{"compound": "o-Hf0.75Zr0.25O2 (Pca2₁, polar) with 3.12% of O sites vacant and uncompensated", "system": "zero stress, single Hf24Zr8O62 SQS, single domain, axis 1 ∥ long axis, axis 3 ∥ P (fluorite reference)", "method": "DFT-LDA", "remark": "not checked against measurements", "33 component of the piezoelectric strain tensor d [pm/V]": -4.4, "31 component of the piezoelectric strain tensor d [pm/V]": -0.7, "32 component of the piezoelectric strain tensor d [pm/V]": -1.9, "15 component of the piezoelectric strain tensor d [pm/V]": -1.5, "24 component of the piezoelectric strain tensor d [pm/V]": 7.7, "d33,f of a substrate-clamped film along the c axis [pm/V]": -5.35}
{"compound": "Pca21-phase ZrO2 doped with 3.12% Gd and 3.12% Sc (cation-site basis) and containing 1.56% compensating O vacancies (O-site basis)", "system": "zero stress, single Zr30GdScO63 SQS, single domain, axis 1 ∥ long axis, axis 3 ∥ P (fluorite reference)", "method": "r2SCAN+rVV10", "remark": "not checked against measurements", "33 component of the piezoelectric strain tensor d [pm/V]": -2.5, "31 component of the piezoelectric strain tensor d [pm/V]": -1.8, "32 component of the piezoelectric strain tensor d [pm/V]": -2.9, "15 component of the piezoelectric strain tensor d [pm/V]": -2.5, "24 component of the piezoelectric strain tensor d [pm/V]": 9.1, "d33,f of a substrate-clamped film along the c axis [pm/V]": -4.01}
{"compound": "Lu-doped wurtzite AlN with Lu on 50% of cation sites", "system": "unstressed single-domain crystal, disorder represented by a single Al24Lu24N48 quasirandom cell", "method": "HSE06 hybrid DFT", "remark": "the same calculation in r2SCAN+rVV10 missed its lab check", "33 component of the piezoelectric strain tensor d [pm/V]": 39.5, "31 component of the piezoelectric strain tensor d [pm/V]": -15.8, "15 component of the piezoelectric strain tensor d [pm/V]": -1.8, "d33,f of a substrate-clamped film along the c axis [pm/V]": 16.45}
{"compound": "polar orthorhombic (Pca21) HfO2 with Ga on 12.5% of the cation sites and Ta on 12.5% of the cation sites", "system": "stress-free, one quasi-random Hf24Ga4Ta4O64 cell, single domain, axis 1 the long one and 3 along the polarization as counted from fluorite", "method": "r2SCAN+rVV10", "remark": "not checked against measurements; uncertain, as one strain is very soft; functionals disagree widely", "33 component of the piezoelectric strain tensor d [pm/V]": -2.1}
{"compound": "Al-doped wurtzite Ga0.75Sc0.25N with Al on 33.3% of cation sites", "system": "unstressed single-domain crystal, disorder represented by a single Ga20Al16Sc12N48 quasirandom cell", "method": "r2SCAN meta-GGA", "remark": "the same calculation in r2SCAN+rVV10 missed its lab check", "33 component of the piezoelectric strain tensor d [pm/V]": 10.2, "31 component of the piezoelectric strain tensor d [pm/V]": -4.0, "15 component of the piezoelectric strain tensor d [pm/V]": -2.8, "d33,f of a substrate-clamped film along the c axis [pm/V]": 6.63}
{"compound": "zirconium-doped Pca2_1 HfO2 (50% of cation sites) with the dopants filling neighbouring cation planes perpendicular to the polar c axis successively", "system": "mechanically free, Hf16Zr16O64 cell, monodomain, long axis as 1, polarization as 3, sign of P taken from the fluorite reference", "method": "r2SCAN meta-GGA", "remark": "not checked against measurements", "33 component of the piezoelectric strain tensor d [pm/V]": -1.7, "31 component of the piezoelectric strain tensor d [pm/V]": -3.6, "32 component of the piezoelectric strain tensor d [pm/V]": -2.2, "15 component of the piezoelectric strain tensor d [pm/V]": -3.3, "24 component of the piezoelectric strain tensor d [pm/V]": 7.5, "d33,f of a substrate-clamped film along the c axis [pm/V]": -3.46}
{"compound": "wurtzite ZnO with Sr on 25% of the cation sites", "system": "stress-free, one quasi-random Zn36Sr12O48 cell, single domain", "method": "DFT-LDA", "remark": "the same calculation in r2SCAN+rVV10 missed its lab check; uncertain, as one strain is very soft", "33 component of the piezoelectric strain tensor d [pm/V]": 24.5, "31 component of the piezoelectric strain tensor d [pm/V]": -12.7, "15 component of the piezoelectric strain tensor d [pm/V]": -22.9}
{"compound": "polar orthorhombic (Pca21) Hf0.5Zr0.5O2 with S on 3.12% of the anion sites", "system": "zero stress, single Hf16Zr16O62S2 SQS, single domain, axis 1 ∥ long axis, axis 3 ∥ P (fluorite reference)", "method": "DFT (PBEsol)", "remark": "not checked against measurements", "33 component of the piezoelectric strain tensor d [pm/V]": -2.8, "31 component of the piezoelectric strain tensor d [pm/V]": -1.6, "32 component of the piezoelectric strain tensor d [pm/V]": -2.8, "15 component of the piezoelectric strain tensor d [pm/V]": -2.3, "24 component of the piezoelectric strain tensor d [pm/V]": 9.8, "d33,f of a substrate-clamped film along the c axis [pm/V]": -4.32}
{"compound": "wurtzite GaN with 25% Ca and 25% Zr on the cation sublattice", "system": "unstressed single-domain crystal, disorder represented by a single Ga24Ca12Zr12N48 quasirandom cell", "method": "HSE06 hybrid DFT", "remark": "the same calculation in r2SCAN+rVV10 missed its lab check", "33 component of the piezoelectric strain tensor d [pm/V]": 26.7, "31 component of the piezoelectric strain tensor d [pm/V]": -9.9, "15 component of the piezoelectric strain tensor d [pm/V]": -3.6, "d33,f of a substrate-clamped film along the c axis [pm/V]": 13.08}
{"compound": "wurtzite ZnO with Mg on 50% of the cation sites, with the dopants confined to every second basal plane", "system": "stress-free, Zn24Mg24O48 cell, single domain", "method": "r2SCAN meta-GGA", "remark": "the same calculation in r2SCAN+rVV10 missed its lab check", "33 component of the piezoelectric strain tensor d [pm/V]": 16.0, "31 component of the piezoelectric strain tensor d [pm/V]": -6.9, "15 component of the piezoelectric strain tensor d [pm/V]": -9.3, "d33,f of a substrate-clamped film along the c axis [pm/V]": 8.24}
{"compound": "wurtzite Al0.75Sc0.25N co-doped with Ca on 4.17% of cation sites and O on 4.17% of anion sites", "system": "unstressed single-domain crystal, disorder represented by a single Al34Sc12Ca2N46O2 quasirandom cell", "method": "r2SCAN meta-GGA", "remark": "the same calculation in r2SCAN+rVV10 missed its lab check", "33 component of the piezoelectric strain tensor d [pm/V]": 14.9, "31 component of the piezoelectric strain tensor d [pm/V]": -5.6, "15 component of the piezoelectric strain tensor d [pm/V]": -2.8, "d33,f of a substrate-clamped film along the c axis [pm/V]": 9.07}
{"compound": "Cd-doped wurtzite ZnO with Cd on 16.7% of cation sites", "system": "unstressed single-domain crystal, disorder represented by a single Zn40Cd8O48 quasirandom cell", "method": "r2SCAN meta-GGA", "remark": "the same calculation in r2SCAN+rVV10 missed its lab check", "33 component of the piezoelectric strain tensor d [pm/V]": 15.0, "31 component of the piezoelectric strain tensor d [pm/V]": -7.3, "15 component of the piezoelectric strain tensor d [pm/V]": -15.2, "d33,f of a substrate-clamped film along the c axis [pm/V]": 6.85}
{"compound": "Si-doped Pca21 ZrO2, 6.25% of cation sites, with (010)-layered dopants occupying adjacent cation planes in sequence", "system": "mechanically free, Zr30Si2O64 cell, monodomain, long axis as 1, polarization as 3, sign of P taken from the fluorite reference", "method": "DFT (PBEsol)", "remark": "not checked against measurements", "33 component of the piezoelectric strain tensor d [pm/V]": -4.5, "31 component of the piezoelectric strain tensor d [pm/V]": -3.2, "32 component of the piezoelectric strain tensor d [pm/V]": -2.3, "15 component of the piezoelectric strain tensor d [pm/V]": -4.2, "24 component of the piezoelectric strain tensor d [pm/V]": 12.7, "d33,f of a substrate-clamped film along the c axis [pm/V]": -6.14}
{"compound": "wurtzite AlN doped with In (8.33% of all cation sites), with the dopants restricted to alternating c-planes", "system": "no external stress, supercell composition Al44In4N48, one polar domain", "method": "r2SCAN+rVV10", "remark": "this method missed its lab check", "33 component of the piezoelectric strain tensor d [pm/V]": 5.0, "31 component of the piezoelectric strain tensor d [pm/V]": -2.2, "15 component of the piezoelectric strain tensor d [pm/V]": -3.0, "d33,f of a substrate-clamped film along the c axis [pm/V]": 3.80}
{"compound": "w-GaN with mutually compensating cation and nitrogen vacancies (4.17% and 4.17% of the respective sublattices)", "system": "no external stress, supercell composition Ga46N46, one polar domain", "method": "DFT (PBEsol)", "remark": "not checked against measurements", "33 component of the piezoelectric strain tensor d [pm/V]": 2.9, "31 component of the piezoelectric strain tensor d [pm/V]": -2.3, "15 component of the piezoelectric strain tensor d [pm/V]": -3.9, "d33,f of a substrate-clamped film along the c axis [pm/V]": 1.68}
{"compound": "wurtzite Al0.75Sc0.25N co-doped with Si on 8.33% of cation sites and C on 8.33% of anion sites", "system": "unstressed single-domain crystal, disorder represented by a single Al32Sc12Si4C4N44 quasirandom cell", "method": "DFT-LDA", "remark": "the same calculation in r2SCAN+rVV10 missed its lab check", "33 component of the piezoelectric strain tensor d [pm/V]": 20.4, "31 component of the piezoelectric strain tensor d [pm/V]": -7.2, "15 component of the piezoelectric strain tensor d [pm/V]": -2.5, "d33,f of a substrate-clamped film along the c axis [pm/V]": 11.90}
{"compound": "wurtzite Zn0.67Mg0.33O with Ca on 4.17% of the cation sites", "system": "stress-free, one quasi-random Zn30Mg16Ca2O48 cell, single domain", "method": "r2SCAN+rVV10", "remark": "this method missed its lab check", "33 component of the piezoelectric strain tensor d [pm/V]": 19.2, "31 component of the piezoelectric strain tensor d [pm/V]": -8.5, "15 component of the piezoelectric strain tensor d [pm/V]": -11.2, "d33,f of a substrate-clamped film along the c axis [pm/V]": 8.78}
{"compound": "polar o-Hf0.25Zr0.75O2 with 3.12% of the cations replaced by Sr and 1.56% of the O sites left vacant as compensation", "system": "zero stress, single Zr24Hf7SrO63 SQS, single domain, axis 1 ∥ long axis, axis 3 ∥ P (fluorite reference)", "method": "DFT-LDA", "remark": "not checked against measurements", "33 component of the piezoelectric strain tensor d [pm/V]": -3.4, "31 component of the piezoelectric strain tensor d [pm/V]": -0.2, "32 component of the piezoelectric strain tensor d [pm/V]": -3.4, "15 component of the piezoelectric strain tensor d [pm/V]": -1.7, "24 component of the piezoelectric strain tensor d [pm/V]": 8.1, "d33,f of a substrate-clamped film along the c axis [pm/V]": -4.67}
{"compound": "Hf0.5Zr0.5O2:(Al,F) in the polar Pca2₁ phase, 3.12% cation-site Al and 1.56% anion-site F", "system": "zero stress, single Zr16Hf15AlO63F SQS, single domain, axis 1 ∥ long axis, axis 3 ∥ P (fluorite reference)", "method": "r2SCAN+rVV10", "remark": "not checked against measurements", "33 component of the piezoelectric strain tensor d [pm/V]": -2.2, "31 component of the piezoelectric strain tensor d [pm/V]": -3.4, "32 component of the piezoelectric strain tensor d [pm/V]": -2.4, "15 component of the piezoelectric strain tensor d [pm/V]": -3.6, "24 component of the piezoelectric strain tensor d [pm/V]": 7.3, "d33,f of a substrate-clamped film along the c axis [pm/V]": -3.91}
{"compound": "wurtzite GaN with Ca on 12.5% of the cation sites and Sn on 12.5% of the cation sites", "system": "stress-free, one quasi-random Ga36Ca6Sn6N48 cell, single domain", "method": "DFT (PBEsol)", "remark": "the same calculation in r2SCAN+rVV10 missed its lab check; the gap is narrow, which makes responses unsure", "33 component of the piezoelectric strain tensor d [pm/V]": 5.9, "31 component of the piezoelectric strain tensor d [pm/V]": -2.7, "15 component of the piezoelectric strain tensor d [pm/V]": -4.5, "d33,f of a substrate-clamped film along the c axis [pm/V]": 3.96}
{"compound": "wurtzite Al0.67Sc0.33N in which Zn replaces 18.8% of the cations and 6.25% of the N sites are left vacant for charge compensation", "system": "unstressed single-domain crystal, disorder represented by a single Al23Sc16Zn9N45 quasirandom cell", "method": "r2SCAN meta-GGA", "remark": "the same calculation in r2SCAN+rVV10 missed its lab check", "33 component of the piezoelectric strain tensor d [pm/V]": 27.3, "31 component of the piezoelectric strain tensor d [pm/V]": -9.3, "15 component of the piezoelectric strain tensor d [pm/V]": -1.9, "d33,f of a substrate-clamped film along the c axis [pm/V]": 14.48}
{"compound": "wurtzite ZnO with 25% Li and 25% Sc on the cation sublattice", "system": "unstressed single-domain crystal, disorder represented by a single Zn24Li12Sc12O48 quasirandom cell", "method": "r2SCAN+rVV10", "remark": "this method missed its lab check; uncertain, as one strain is very soft", "33 component of the piezoelectric strain tensor d [pm/V]": 1100.1, "31 component of the piezoelectric strain tensor d [pm/V]": -445.1, "15 component of the piezoelectric strain tensor d [pm/V]": -4.0}
{"compound": "B4-type AlN with 8.33% of its cation sites occupied by Y, columnar dopant ordering along the c axis", "system": "no external stress, supercell composition Al44Y4N48, one polar domain", "method": "DFT (PBEsol)", "remark": "the same calculation in r2SCAN+rVV10 missed its lab check", "33 component of the piezoelectric strain tensor d [pm/V]": 7.0, "31 component of the piezoelectric strain tensor d [pm/V]": -3.0, "15 component of the piezoelectric strain tensor d [pm/V]": -4.0, "d33,f of a substrate-clamped film along the c axis [pm/V]": 5.03}
{"compound": "polar orthorhombic (Pca21) ZrO2 with Ce on 6.25% of the cation sites", "system": "zero stress, single Zr30Ce2O64 SQS, single domain, axis 1 ∥ long axis, axis 3 ∥ P (fluorite reference)", "method": "DFT-LDA", "remark": "not checked against measurements", "33 component of the piezoelectric strain tensor d [pm/V]": -4.0, "31 component of the piezoelectric strain tensor d [pm/V]": -0.3, "32 component of the piezoelectric strain tensor d [pm/V]": -2.9, "15 component of the piezoelectric strain tensor d [pm/V]": -1.5, "24 component of the piezoelectric strain tensor d [pm/V]": 9.4, "d33,f of a substrate-clamped film along the c axis [pm/V]": -5.19}